Simulation summary

When Bi2Te2O7 (C2/m) is calculated with MACE-MPA-0+D3(BJ) (machine-learned potential), the E_f is -1.37 eV atom⁻¹.
We ran BEEF-vdW on Sc3Pd7 (C2/m) (remark: doubtful: it includes the strain energy of another functional's geometry) and found that its E_f is -0.85 eV atom⁻¹.
When Ag2Au3In (C2) is calculated with OFR2 (remark: doubtful: it includes the strain energy of another functional's geometry), the E_f is -0.11 eV atom⁻¹.
We ran r2SCAN on Au2Ag (I4/mmm) and found that its E_f is -0.05 eV atom⁻¹.
We ran r2SCAN+rVV10 on CdHgGeSiP4 (I-4) and found that its E_f is -0.13 eV atom⁻¹.
We ran r2SCAN+rVV10 on La3MnGaS7 (P6_3) (remark: not the ground state) and found that its E_f is -2.06 eV atom⁻¹.
When Sc4GeBiTe2 (P2/m) is calculated with HSE06, the E_f is -1.14 eV atom⁻¹.
When PrAgPb (P6_3mc) is calculated with PBEsol (remark: not the ground state), the E_f is -0.40 eV atom⁻¹.
When Fe6Co4PdNi (P4mm) is calculated with WC (remark: doubtful: it includes the strain energy of another functional's geometry), the E_f is -0.02 eV atom⁻¹.
When Hf3Ti3Ge2Si (P-62m) is calculated with HSE06 (remark: doubtful: it includes the strain energy of another functional's geometry), the E_f is -0.81 eV atom⁻¹.
We ran r2SCAN+rVV10 on UPb2TeO8 (P21/c) and found that its E_f is -2.01 eV atom⁻¹.
We ran HSE06 on RuCo4Al5 (P4/mmm) (remark: doubtful: it includes the strain energy of another functional's geometry) and found that its E_f is -0.53 eV atom⁻¹.
When MgAg2SiTeS3 (Cm) is calculated with r2SCAN+D4 (remark: doubtful: it includes the strain energy of another functional's geometry), the E_f is -0.67 eV atom⁻¹.
We ran PET-OMat-S (machine-learned potential) on ZrTiSnS6 (R3) (remark: doubtful: it includes the strain energy of another functional's geometry) and found that its E_f is -1.00 eV atom⁻¹.
We ran HSE06 on SrAl2TiO6 (C2/c) (remark: doubtful: it includes the strain energy of another functional's geometry) and found that its E_f is -3.18 eV atom⁻¹.
We ran LDA on Ag2PdO2 (Immm) (remark: doubtful: it includes the strain energy of another functional's geometry) and found that its E_f is -0.30 eV atom⁻¹.